Task: estimate the PBEsol result for trigonal CoBi₂O₆ (cobalt bismuth oxide) (space group P3̄1m).
Answer: electronic DOS in a window of about ±0.2 eV centered on the Fermi energy 0.632 states/eV per atom, spin polarisation in the vicinity of the Fermi level -41.13 % and largest local spin magnetic moment μ_spin 1.042 μB

Task: estimate the HSE03 result for Pd8TeSe (space group C2) (+2% biaxial strain in the (001) plane).
Answer: electronic DOS in a window of about ±0.2 eV centered on the Fermi energy 0.491 states/eV per atom

Task: estimate the PBEsol result for rhombohedral Fe-Cu compound Fe₃Cu₄ (space group R3).
Answer: electronic DOS in a window of about ±0.2 eV centered on the Fermi energy 0.743 states/eV per atom, spin polarisation in the vicinity of the Fermi level -46.78 % and largest local spin magnetic moment μ_spin 2.302 μB

Q: What does LDA give for L12 PtNi3 (space group Pm-3m) (+1.2% shear strain between [110] and [001])?
A: The electronic DOS in a window of about ±0.2 eV centered on the Fermi energy is 1.658 states/eV per atom, the average v_F is 2.531 10⁵ m/s, the spin polarisation in the vicinity of the Fermi level is -55.58 %, the largest local spin magnetic moment μ_spin is 0.626 μB, the strain energy E_s is 0.911 meV per atom and the shear stress τ is 1.945 GPa.

Q: What does BEEF-vdW give for rhombohedral Fe-Co compound Fe₆Co (space group R3̄m)?
A: The electronic DOS in a window of about ±0.2 eV centered on the Fermi energy is 0.732 states/eV per atom, the spin polarisation in the vicinity of the Fermi level is 28.65 % and the largest local spin magnetic moment μ_spin is 2.500 μB.

Task: estimate the LDA result for monoclinic Cu₃AsS₃Se (space group Cm) (-1.5% (010) biaxial strain).
Answer: electronic DOS in a window of about ±0.2 eV centered on the Fermi energy 0.150 states/eV per atom

Q: What does r2SCAN give for Heusler FeCo₂Ge (space group Fm3̄m) (remark: doubtful: two programs disagree under PBEsol)?
A: The electronic DOS in a window of about ±0.2 eV centered on the Fermi energy is 0.156 states/eV per atom.

Task: estimate the LDA result for Cs2MnBr4 (space group I4/mmm) (on the lattice of Cs2MnCl4).
Answer: electronic DOS in a window of about ±0.2 eV centered on the Fermi energy 0.084 states/eV per atom, spin polarisation in the vicinity of the Fermi level -32.59 % and largest local spin magnetic moment μ_spin 4.168 μB

Q: What does r2SCAN give for Ga5N4P (space group I-4m2) (+1% biaxial strain in the (001) plane, other dimensions held)?
A: The electronic DOS in a window of about ±0.2 eV centered on the Fermi energy is 0.036 states/eV per atom, the strain energy E_s is 2.757 meV per atom and the mean in-plane normal stress in the tension-positive convention is 3.510 GPa.

Q: What does PBEsol give for rhombohedral Y-Pd-Ni-Zn compound Y₄PdNi₂Zn (space group R3̄m)?
A: The electronic DOS in a window of about ±0.2 eV centered on the Fermi energy is 0.728 states/eV per atom, the Hill shear modulus is 33.27 GPa, the aggregate Young's modulus Y (VRH) is 88.60 GPa, the elastic stiffness constant C11 is 133.1 GPa, the elastic stiffness constant C12 is 65.62 GPa and the elastic stiffness constant C13 is 64.96 GPa.

Q: What does PBEsol+D3(BJ) give for half-Heusler MgCuSb (space group F4̄3m) (+1.5% (001) biaxial strain)?
A: The electronic DOS in a window of about ±0.2 eV centered on the Fermi energy is 0.136 states/eV per atom and the strain energy E_s is 2.991 meV per atom.

Task: estimate the AM05 result for tetragonal Pd-Ag compound Pd₃Ag₂ (space group P4/mmm).
Answer: electronic DOS in a window of about ±0.2 eV centered on the Fermi energy 0.856 states/eV per atom

Task: estimate the WC result for rhombohedral Cu-In-Bi compound CuIn₂Bi (space group R3m).
Answer: electronic DOS in a window of about ±0.2 eV centered on the Fermi energy 0.438 states/eV per atom and average v_F 9.176 10⁵ m/s

Task: estimate the PBEsol result for rhombohedral Y-Zn-Ga compound Y₄Zn₃Ga (space group R3̄m) (ε_[11̄00] = +2.4%, uniaxial).
Answer: electronic DOS in a window of about ±0.2 eV centered on the Fermi energy 0.947 states/eV per atom, strain energy E_s 3.777 meV per atom and stress along the uniaxial loading direction (positive for tension) 2.291 GPa

Q: What does optB88-vdW give for FeRuPt4Ni4 (space group P4mm)?
A: The electronic DOS in a window of about ±0.2 eV centered on the Fermi energy is 1.444 states/eV per atom, the spin polarisation in the vicinity of the Fermi level is -35.26 % and the largest local spin magnetic moment μ_spin is 2.747 μB.

Task: estimate the LAK result for Cu2AuSn (space group Cmmm) (on the lattice of Cu2InSn).
Answer: electronic DOS in a window of about ±0.2 eV centered on the Fermi energy 0.340 states/eV per atom

Q: What does r2SCAN give for tetragonal Zr-Ti-W compound ZrTi₂W (space group P4/mmm)?
A: The electronic DOS in a window of about ±0.2 eV centered on the Fermi energy is 1.492 states/eV per atom and the average v_F is 2.977 10⁵ m/s.

Task: estimate the PBEsol result for tetragonal Nb₃Ge₂ (niobium germanide) (space group P4/mbm).
Answer: electronic DOS in a window of about ±0.2 eV centered on the Fermi energy 0.625 states/eV per atom

Task: estimate the PBEsol result for monoclinic Sn₃SiC (space group Cm).
Answer: electronic DOS in a window of about ±0.2 eV centered on the Fermi energy 0.126 states/eV per atom

Q: What does PBEsol give for tetragonal La-Fe-Ir-Sn compound La₂FeIr₄Sn₃ (space group P4̄m2) (cell parameters taken from La₂FeIr₄Ge₃)?
A: The electronic DOS in a window of about ±0.2 eV centered on the Fermi energy is 0.587 states/eV per atom, the spin polarisation in the vicinity of the Fermi level is -11.92 %, the Hill shear modulus is 45.39 GPa, the aggregate Young's modulus Y (VRH) is 128.4 GPa, the elastic stiffness constant C11 is 289.1 GPa and the elastic stiffness constant C12 is 205.7 GPa.

Q: What does EV93 give for rhombohedral In₄BN₄As (space group R3m)?
A: The electronic DOS in a window of about ±0.2 eV centered on the Fermi energy is 0.162 states/eV per atom.

Task: estimate the PBEsol result for tetragonal YTiGe (yttrium titanium germanide) (space group I4/mmm).
Answer: electronic DOS in a window of about ±0.2 eV centered on the Fermi energy 1.143 states/eV per atom, spin polarisation in the vicinity of the Fermi level -16.04 % and largest local spin magnetic moment μ_spin 0.648 μB

Task: estimate the LDA+SOC result for trigonal Nb-V compound NbV₅ (space group P3̄m1) (ε_[0001] = +2%, uniaxial).
Answer: electronic DOS in a window of about ±0.2 eV centered on the Fermi energy 1.738 states/eV per atom

Task: estimate the PBEsol result for tetragonal Tl₂BaPtO₄ (thallium barium platinum oxide) (space group I4̄m2) (cell parameters taken from K₂BaPtO₄) (remark: doubtful: a missing or small moment may come from starting with too little spin, or none).
Answer: electronic DOS in a window of about ±0.2 eV centered on the Fermi energy 1.189 states/eV per atom

Task: estimate the r2SCAN result for orthorhombic SrNi₃B (strontium nickel boride) (space group Imma).
Answer: electronic DOS in a window of about ±0.2 eV centered on the Fermi energy 0.419 states/eV per atom, Hill shear modulus 50.63 GPa, aggregate Young's modulus Y (VRH) 131.1 GPa, Poisson's ratio from the Hill-averaged bulk and shear moduli 0.294, v_L (polycrystal) 5.283 km s⁻¹ and transverse acoustic velocity v_T in polycrystalline form 2.852 km s⁻¹

Task: estimate the LDA result for tetragonal Ni-Pt-Cu compound Ni₃Pt₄Cu (space group P4/mmm) (ε_[001] = +1%, uniaxial).
Answer: electronic DOS in a window of about ±0.2 eV centered on the Fermi energy 1.508 states/eV per atom, spin polarisation in the vicinity of the Fermi level -28.23 %, largest local spin magnetic moment μ_spin 0.576 μB, spin-orbit-induced magnetic anisotropy energy (positive for an easy axis) 0.232 meV per atom, MAE per unit volume (positive for easy-axis anisotropy) 2.941 MJ/m³ and μ_orb of the most magnetic element 0.001 μB

Q: What does rSCAN give for ScBi (space group Pm-3m)?
A: The electronic DOS in a window of about ±0.2 eV centered on the Fermi energy is 1.296 states/eV per atom.

Q: What does PBEsol give for tetragonal Ti-Mo compound Ti₃Mo₅ (space group P4/mmm) (cell parameters taken from Ti₃Co₅)?
A: The electronic DOS in a window of about ±0.2 eV centered on the Fermi energy is 0.764 states/eV per atom, the Hill shear modulus is 108.3 GPa, the aggregate Young's modulus Y (VRH) is 301.4 GPa, the elastic stiffness constant C11 is 668.8 GPa, the elastic stiffness constant C12 is 330.2 GPa and the elastic stiffness constant C13 is 368.1 GPa.

Q: What does rSCAN give for tetragonal Co₂PtNiSi₂ (cobalt platinum nickel silicide) (space group P4̄m2)?
A: The electronic DOS in a window of about ±0.2 eV centered on the Fermi energy is 0.537 states/eV per atom.

Q: What does vdW-DF2 give for orthorhombic Hf₂SnO (hafnium tin oxide) (space group Fdd2) (pressurized to 6 GPa)?
A: The electronic DOS in a window of about ±0.2 eV centered on the Fermi energy is 0.281 states/eV per atom.

Q: What does PBEsol give for ZrTi2NiSi4 (space group Pm)?
A: The electronic DOS in a window of about ±0.2 eV centered on the Fermi energy is 0.580 states/eV per atom.

Q: What does HLE17 give for tetragonal Au-Cu compound AuCu₃ (space group I4/mmm) (ε_[001] = +1.5%, uniaxial)?
A: The electronic DOS in a window of about ±0.2 eV centered on the Fermi energy is 0.253 states/eV per atom and the average v_F is 12.30 10⁵ m/s.